| formula | space group | case | functional | E$_{vac}$ − E$_{VBM}$ [eV] |
|---|---|---|---|---|
| WMoSe$_{2}$Te$_{2}$ | Cm | freestanding sheet, number of layers: 2 | HSE06+D3 | 5.21 |
| (0 1 0)-oriented Ca$_{2}$HfPbO$_{6}$ surface | P2$_{1}$/c | film thickness 5.8 Å | DFT (PBEsol) | 5.58 |
| Rb2AgNbS4 | Fddd | (010) surface, 13.5 Å film | rev-vdW-DF2 | 4.95 |
| (1 1 0)-oriented KBaHgSb surface | F$\bar{4}$3m | film thickness 14.4 Å | N12-SX | 3.08 |
| PtTeSe4 | - | sheet | DFT-LDA | 5.34 |
| (11$\bar{2}$0)-oriented Pb$_{2}$CdSnTe$_{4}$ surface | R3m | film thickness 4.5 Å | HISS | 5.49 |
| (0 0 1)-oriented ordered PbSe$_{0.75}$Te$_{0.25}$ surface | P2$_{1}$/m | film thickness 10.1 Å | HSE06 hybrid DFT | 5.13 |
| (0 1 0)-oriented Cs$_{2}$AgNbS$_{4}$ surface | Fddd | film thickness 7.0 Å | HSE06 hybrid DFT | 5.18 |